Computed values

Compound & Symmetry & Method & Result \\
\hline
potassium protactinium nitride KPaN$_{2}$ & R$\bar{3}$m & r²SCAN shifted to the HSE06 gap+SOC & refractive index at long wavelengths 2.35; electronic permittivity 5.53; refractive index at 589 nm 2.47; birefringence at long wavelengths 0.369; birefringence at 589 nm 0.442; Abbe number 14 \\
RbMnGeBr$_{5}$ & C2/c & r²SCAN+U+rVV10 & electron mass (at 6° from c) 0.68 m_e; electron mass (at 6° from the normal to the bc plane) 1.9 m_e; electron mass (along b) 2.9 m_e \\
MnGeS$_{3}$ & P2$_{1}$/c & r²SCAN+rVV10 & hole mass (along c) 1.2 m_e; hole mass (along b) 2.2 m_e \\
Sc$_{2}$IrAu intermetallic & P4/mmm & r²SCAN & volume 17.9 Å³/atom \\
gadolinium ytterbium selenide GdYbSe$_{3}$ & Cmcm & r²SCAN+rVV10 & largest spin moment within a sphere 6.99 μB; best other order less best altermagnet -7.7 meV per magnetic atom \\
TbHg$_{3}$ intermetallic & P6$_{3}$/mmc & r²SCAN & shear modulus 19.6 GPa; Young's modulus 53.9 GPa; Poisson ratio 0.37; density 13.5 g/cm³; hydrostatic bulk modulus 70.6 GPa; universal anisotropy index 0.41 \\
Sr$_{2}$Zn$_{3}$In$_{4}$Ga intermetallic & P$\bar{4}$m2 & r²SCAN & electrons per atom (filled shells, Ga 4s) 1.2; band centre from the Fermi level (filled shells, Ga 4s) -6.41 eV; electrons per atom (filled shells, Ga 4p) 2.4; band centre from the Fermi level (filled shells, Ga 4p) -3.14 eV \\
tolovkite (IrSbS) & - & r²SCAN+SOC & valence spin splitting 240 meV; conduction spin splitting 71 meV \\
VOF$_{2}$ & P1 & r²SCAN+U shifted to the HSE06 gap & computed onset above band gap 0.20 eV; onset of direct absorption at 10 per μm 2.84 eV; direct absorption at 589 nm 0.00 per μm; efficiency of an ideal solar cell 0.5 μm thick by direct absorption 9.4 % \\
Ba$_{2}$Ag$_{4}$SbAs$_{3}$ & P$\bar{4}$m2 & r²SCAN & states at Fermi level with spin-orbit coupling 0.31 per eV per atom \\
Ta$_{5}$Nb$_{4}$Pd intermetallic & P4/mmm & r²SCAN & plasma frequency 5.78 eV; rms Fermi velocity 4.67 ×10⁵ m/s; resistivity times mean free path 7.36 ×10⁻¹⁶ Ω m²; lowest plasma frequency 4.39 eV; highest plasma frequency 6.36 eV; resistivity times mean free path along best axis 6.03 ×10⁻¹⁶ Ω m² \\
calcium manganese phosphide CaMn$_{3}$P$_{2}$ & C2/m & r²SCAN & resistivity times mean free path along worst axis 836 ×10⁻¹⁶ Ω m² \\
TlSe$_{2}$Cl$_{6}$ & C2/c & r²SCAN+rVV10 & site moments (Se) 0.15 μB \\
rhodium vanadium oxide RhVO$_{4}$ & Cmcm & r²SCAN & volume 12.0 Å³/atom \\
strontium palladium fluoride SrPdF$_{6}$ & R$\bar{3}$ & HSE & computed least direct gap 4.43 eV; computed band gap with spin-orbit coupling 4.32 eV \\
(NH$_{4}$)$_{2}$TiF$_{5}$ & Pnma & r²SCAN+U+rVV10 & mean spins with what they induce (Ti) 1 μB \\
La2MnO2Se2 & P-4m2 & r²SCAN & mean spins with what they induce (Mn) 5 μB \\
Y4Ru3Rh & Pmmm & r²SCAN & nearest neighbours (Y–Ru) 2.92 Å; nearest neighbours (Y–Rh) 2.94 Å \\
scandium selenide ScSe$_{2}$ & P$\bar{1}$ & r²SCAN+rVV10 & hole mass (at 17° from [11−1]) 0.18 m_e; hole mass (at 9° from [111]) 0.89 m_e; hole mass (at 19° from the normal to the bc plane) 4.1 m_e \\
zinc manganese titanium sulfide ZnMnTiS$_{4}$ & Imma & r²SCAN & elastic constant (C11) 134 GPa; elastic constant (C12) 45.9 GPa; elastic constant (C13) 56.5 GPa; elastic constant (C22) 129 GPa; elastic constant (C23) 70.6 GPa; elastic constant (C33) 109 GPa \\
U$_{4}$As$_{3}$N$_{4}$ & Amm2 & r²SCAN & mean Bader charge (U) 2.16 e; mean Bader charge (As) -0.89 e; mean Bader charge (N) -1.50 e \\
Ca$_{2}$SiO$_{4}$ & C2/c & r²SCAN & hole mass (along c) 2.1 m_e; hole mass (along b) 15 m_e; hole mass (normal to the bc plane) 20 m_e \\
PaS$_{2}$I & Pmmn & r²SCAN shifted to the HSE06 gap+SOC & computed onset above band gap 0.42 eV; onset of direct absorption at 10 per μm 2.14 eV; direct absorption at 589 nm 9.4 per μm; efficiency of an ideal solar cell 0.5 μm thick by direct absorption 24.3 % \\
SbOF3 & Cmcm & r²SCAN+rVV10 & energy above hull 23 meV/atom; cohesive energy 3.82 eV/atom; density 5.08 g/cm³; formation energy with spin-orbit coupling -2.148 eV/atom \\
CaMg$_{3}$Cu intermetallic & Cmmm & r²SCAN & states at the Fermi level per eV per atom of its element (Ca 3d) 0.64; states at the Fermi level per eV per atom of its element (Cu 3d) 0.047 \\
platinum arsenide Pt$_{2}$As & P6$_{3}$/mmc & r²SCAN & mean Bader basin volume (Pt) 18.4 Å³; mean Bader basin volume (As) 14.4 Å³ \\
strontium calcium telluride Sr$_{4}$CaTe$_{5}$ & I4/mmm & r²SCAN+rVV10 & electron mass (in the ab plane) 0.35 m_e; electron mass (along c) 0.40 m_e \\
Sn$_{3}$TeS$_{2}$ & Immm & r²SCAN+rVV10 & band centre from the Fermi level (filled shells, Te 5p) -3.54 eV; electrons per atom (filled shells, S 3p) 4.6; band centre from the Fermi level (filled shells, S 3p) -3.83 eV \\
cesium potassium gadolinium iodide Cs$_{2}$KGdI$_{6}$ & Fm$\bar{3}$m & r²SCAN+rVV10 shifted to the HSE06 gap & refractive index at long wavelengths 1.78; electronic permittivity 3.16; refractive index at 589 nm 1.82; Abbe number 26; onset of direct absorption at 1 per μm 4.18 eV; computed onset above band gap 0.07 eV \\
strontium calcium oxide SrCaO$_{2}$ & I4$_{1}$/amd & r²SCAN & bulk over shear modulus 1.52; longitudinal sound speed 6.74 km/s; transverse sound speed 3.99 km/s; mean sound speed 4.42 km/s; Debye temperature 528 K; minimum lattice thermal conductivity 1.3 W/(m K) \\
barium gadolinium oxide BaGdO$_{3}$ & Imma & r²SCAN & states at the Fermi level 0.29 per eV per atom \\
Pd2Cu8Zn & P-1 & r²SCAN & mean Bader basin volume (Pd) 15.7 Å³; mean Bader basin volume (Cu) 11.6 Å³; mean Bader basin volume (Zn) 11.4 Å³ \\